Formula	System	Functional	Remark	Result
non-crystalline SiO2 bearing 4.1 fluorine atoms per nm²	etch step (*O)2SiF2 + CF3(g) → (*O)SiF2(CF3) + *O• (CF3• breaking the Si-O back bond, from the Si side), initial bonds (Å) of one Si at the site: F 1.56, F 1.58, O 1.60, O 1.61, bond broken: 1.61 Å, cell area: 1.45 nm²	HSE06-D3(BJ)//r²SCAN+rVV10	not checked against measurements; one patch of a glass that a learned potential made; one site of one small amorphous model; the surface is metastable, as it has a lower form	E_ads = E(surface + reactant) − E(surface) − E(reactant) -0.22 eV
amorphous Si3N4 with NH2 and NH surface densities of 4.3 and 4.3 nm⁻²	etch step (*N)3Si(NH2) + HF(g) → (*N)3SiF + NH3(g) (HF replacing NH2, with a neighbouring group of the surface as the proton's relay), Si site with initial Si-N bond lengths of 1.73, 1.73, 1.79 and 1.79 Å, cleavage of the 1.73 Å bond, 1.16 nm² surface cell	rev-vdW-DF2//r²SCAN+rVV10	not checked against measurements; one patch of a glass that a learned potential made; one site of one small amorphous model; the surface is metastable, as it has a lower form	E_ads = E(surface + reactant) − E(surface) − E(reactant) -0.97 eV
Ge(100) 2×1 with each dimer SH-capped on one atom and H-capped on the other, the SH-capped atoms all on the same side of the row	etch step (*Ge)2(*GeH)Ge(SH) + HF(g) → (*Ge)2GeF(SH) + *GeH2 (HF breaking the Ge-Ge dimer bond), site Ge starting with bonds to S at 2.26 Å and to Ge at 2.45, 2.46, 2.50 Å, 1.28 nm² cell	HSE06-D3(BJ)//r²SCAN+rVV10	not checked against measurements	E_ads of the reactant prior to reaction (more negative = stronger binding) -0.44 eV; reaction energy from the separated reactants to the product -0.24 eV
clean Si(111) 2×2 surface with Si adatoms	reaction PH2C(CH3)3(g) → PH2* + C(CH3)3* (dissociative adsorption; PH2 goes to the Si rest atom and C(CH3)3 to the Si adatom) at an adatom and the nearest rest atom (bare Si and bare Si), A = 1.54 nm² per surface cell	HSE06-D3(BJ)//r²SCAN+rVV10	not checked against measurements; the surface has already gained unpaired spins	adsorption energy before reaction, E(adsorbed) − E(separated) -1.50 eV